Simulation summary

transition-state theory on rev-vdW-DF2//r2SCAN+rVV10 (no better than guessing on published processes) gives the initial uptake of (1-ethyl-1,4-cyclohexadiene)(ethylbenzene)ruthenium with no inhibitor on bare Ru(0001) versus bare amorphous Al2O3 (precursor at 10 Pa) (remark: this method missed its lab check on sticking probabilities; first steps on ideal surfaces, not a film's selectivity; one patch of a glass that a learned potential made; the limits are for a further step that takes 1 s or no time; this approach missed its lab check on selectivity; uptake on Ru(0001) may be too high; uptake on bare Al2O3 is rough) a lower limit of log10 of the uptake rate on Ru(0001) over that on bare Al2O3 (150 °C) of 0.0, a lower limit of log10 of the uptake rate on Ru(0001) over that on bare Al2O3 (250 °C) of 0.0, a upper limit of log10 of the uptake rate on Ru(0001) over that on bare Al2O3 (150 °C) of 8.1 and a upper limit of log10 of the uptake rate on Ru(0001) over that on bare Al2O3 (250 °C) of 7.2.